DFT-HSE06 gives FeIr2Ni8 (C2/m, #12) a calculated energy band gap of 0.0 eV. DFT-r2SCAN gives the Au5Cu (010) surface (Amm2, #38) (4.3 Å film) a calculated energy band gap of 0.0 eV. rSCAN predicts that B_Al in ordered In0.25Ga0.5Al0.25Sb (I-42m, #121) (1 in 5) (remark: doubtful: it includes the strain energy of another functional's geometry) has a substitution energy E_sub of 1.9 eV. DFT-PBEsol predicts that NiRhSi4 (R-3m, #166) has a density of states within about 0.2 eV of the Fermi energy of 0.189 states/eV per atom, a Voigt–Reuss–Hill shear modulus of 49.60 GPa, an aggregate Young's modulus Y (VRH) of 135.6 GPa, an elastic modulus C11 of 241.3 GPa, an elastic modulus C12 of 131.3 GPa and an elastic modulus C13 of 127.1 GPa. MS-B86bl predicts that HfSnTi (P-62m, #189) has a formation energy per atom of -0.4 eV per atom. Hartree-Fock gives In_Al^0 (next to 4 P) in Al3As4In3P2 (P3m1, #156) (48-atom cell) a calculated largest gap near E_F of 6.641 eV and a calculated energy separation between the highest filled and lowest empty states of 6.641 eV. DFT-PBEsol predicts that Ga5Zn3 (R-3m, #166) has a cell volume per atom of 16 Å³/atom. DFT-r2SCAN gives a neutral Ni vacancy in NiCN2 (Cmcm) (32-atom cell) (remark: doubtful) a total spin moment m_s of the cell of 0.037 μ_B.